First-principles data

## Pb2ScTaS6 [C2/m, no. 12]
hybrid DFT (HSE06) results
calculated band gap: 1.2 eV

## 2H-WSe2
GW (G₀W₀@LDA) results
calculated band gap: 1.4 eV
experiment: band gap = 1.2 eV (indirect)

## Zr2GeSiO8 [I-4, no. 82]
HSE06@PBE results
calculated band gap: 6.3 eV

## GaNbC2 [P6_3mc, no. 186]
HSE06@PBE results
calculated band gap: 1.1 eV

## Sn3Si2 [Cm, no. 8], under biaxial strain of -2% in the (001) plane
DFT (r2SCAN) results
calculated band gap: 0.2 eV

## orthorhombic Ba2LaCu3O7, under biaxial strain of +1.6% in the (001) plane
DFT-PBE results
calculated band gap: 0.0 eV

## Au2PdIn [P4/mmm, no. 123], -3% equibiaxial strain in (001), other strain components zero
PW91 results
calculated band gap: 0.0 eV

## PtNi3Ge2Si2 [Pm, no. 6], under biaxial strain of -0.75% in the (001) plane
DFT (LDA) results
calculated band gap: 0.0 eV

## Ge5Si [Imm2], -0.5% biaxial strain in the (001) plane
r2SCAN0 results
calculated band gap: 1.8 eV

## Sr2AlTaO6 [P4/mmm, no. 123], under biaxial strain of +1.5% in the (001) plane
AM05 results
calculated band gap: 1.1 eV

## HfO2 [P4_2/nmc, no. 137]
DFT (LDA) results
calculated band gap: 4.4 eV
experiment: HfO2 (monoclinic, P21/c): band gap = 5.8 eV

## WMoO4 [P21/c], on the lattice of WVO4
DFT-PBE results
calculated band gap: 0.0 eV

## AlNbO4 [P-4m2, no. 115]
GW (G₀W₀@PBE) results
calculated band gap: 3.4 eV

## Sn2S3Se [Cm]
BLYP+D3(BJ) results
calculated band gap: 0.7 eV

## HfS2, 2D sheet
hybrid DFT (HSE06) results
calculated band gap: 2.1 eV

## Ge2N2O [Cmc2_1, no. 36], under biaxial strain of -1% in the (010) plane
revPBE+D3(BJ) results
calculated band gap: 2.9 eV